Computed values

PBEsol+D3(BJ) predicts that LiInP (P-3m1) has a cell volume per atom of 20 Å^3/atom.
DFT-HSE06 predicts that trigonal K2SiH6 has a computed direct band gap of 3.076 eV.
OFR2 predicts that HfInTe2 (R-3m) (in the unit cell of HfInSe2) has a DOS within ~0.2 eV of EF of 0.463 states/eV per atom and an average Fermi velocity of 6.670 10⁵ m/s.
DFT-HSE06 gives ZnLaAg2 (R-3m) an E_f of -0.3 eV per atom.
PET-OMat-S (machine-learned potential) gives RuBiSe (P21/c) a modulus of rigidity (Hill average) of 62.26 GPa, an E_Hill of 156.7 GPa, a Hill-averaged Poisson ratio of 0.259, a polycrystalline longitudinal elastic wave velocity vl of 4.383 km s⁻¹, a transverse wave speed cT in a polycrystalline solid of 2.501 km s⁻¹ and an elastic-constant Debye temperature TD of 297.0 K.
DFT-HSE06 gives FePt2Ni (P4/mmm) (uniaxially strained by -2.25% along [001], zero transverse strain) (remark: doubtful: the result may have an error that comes from the set-up or the analysis; without LO-TO splitting) a highest phonon wavenumber at q = 0 (without LO–TO splitting) of 249 cm-1.
r2SCAN+D4 predicts that CsBrF2 (Pnnm) (remark: without LO-TO splitting) has a highest phonon wavenumber at q = 0 (without LO–TO splitting) of 450 cm-1.
DFT-HSE06 gives TiSiC2 (R3m) (uniaxially strained by +1% along [0001], zero transverse strain) a computed energy gap of 2.0 eV.
r2SCAN+SOC gives Hf3LiAl2 (P4/mmm) a DOS within ~0.2 eV of EF of 0.707 states/eV per atom.
DFT-r2SCAN gives ScInAlN3 (P3m1) (+1% (0001) biaxial strain) a cell volume per atom of 11 Å^3/atom.
DFT-HSE06 predicts that Zn2STe (R3m) (+3.6% shear deformation between [0001] and [1-100]) (remark: without LO-TO splitting) has a highest phonon wavenumber at q = 0 (without LO–TO splitting) of 324 cm-1.
r2SCAN+SOC predicts that Zn3Pb3Se5Te (P3m1) has an electron effective mass m* of 0.61 m_0.
DFT-PBEsol gives NaSbSe2 (R-3m) (-1.5% biaxial strain in the (11-20) plane) (remark: without LO-TO splitting) a highest phonon wavenumber at q = 0 (without LO–TO splitting) of 192 cm-1.
DFT-PBEsol predicts that CsK3Au2Bi2 (Pm) has an electron effective mass m* of 0.26 m_0.
OFR2 predicts that W2Ti2S7Se (P3m1) has a DOS within ~0.4 eV of EF of 0.263 states/eV per atom.
AM05 gives MgZn2WO6 (R3) (remark: doubtful: it includes the strain energy of another functional's geometry) an E_f of -2.0 eV per atom.
DFT-r2SCAN predicts that Na2BaSiSe4 (I-42m) has a hole effective mass mh* harmonically averaged over directions of 1.023 m_0.
DFT-PBEsol gives Mg2GeZn2O5 (R3m) a hole effective mass mh* harmonically averaged over directions of 2.604 m_0.
DFT-r2SCAN predicts that half-Heusler TaPtGa (+2% axial strain in the [110] direction) has a cell volume per atom of 18 Å^3/atom.
DFT-HSE06 predicts that Cd2Zn6S5Se3 (P3m1) has an electron effective mass m* of 0.18 m_0.
DFT-HSE06 gives Sc4Ir2Pt (R-3m) a cell volume per atom of 19 Å^3/atom.
DFT (LDA) predicts that CsRbSb2STe3 (P1) (remark: doubtful: it includes the strain energy of another functional's geometry) has a formation energy referenced to the P1 phases of Rb2Sb2STe3 and Cs2Sb2STe3 of -1.301 meV/atom.
DFT (LDA) predicts that Hf3SnSe8 (P-3m1) has an E_f of -1.0 eV per atom.
rigid-ion Morse (force field) gives Ba4SiGeO8 (Pmn21) (remark: doubtful: the cell and its end members may not have kept one structure) a formation energy referenced to the Pnma phases of Ba2SiO4 and Ba2GeO4 of 2.631 meV/atom.